r2SCAN+U run on tetragonal Ac₂Al₂VO₇Br in #100 finished: computed least direct gap = 2.09 eV
HSEsol run on triclinic AgAuBr₄ in #2 finished: computed least direct gap = 1.72 eV, density = 5.65 g/cm³
HSE06 run on pyrite-type tin dioxide finished: computed least direct gap = 2.79 eV, density = 7.61 g/cm³, energy above competing phases = 115 meV/atom; vs experimental value: SnO2 (rutile, P42/mnm): band gap = 3.5 eV; SnO2 (tetragonal, P42/mnm): density = 7 g/cm³
HSE06 run on AgCd2ScTe4 in R3m finished: computed least direct gap = 1.58 eV
r2SCANh run on trigonal cesium tellurite (Cs₂TeO₃) in #147 finished: computed least direct gap = 4.76 eV, density = 4.61 g/cm³, energy above competing phases = -117 meV/atom
r2SCAN+D3 run on triclinic P₄S₁₆ in #2 finished: computed least direct gap = 2.59 eV
r2SCAN+U run on Co2F7 in C2/c finished: computed least direct gap = 1.19 eV
HSE06 run on PbAuSiTe3 in C2/m finished: computed least direct gap = 1.31 eV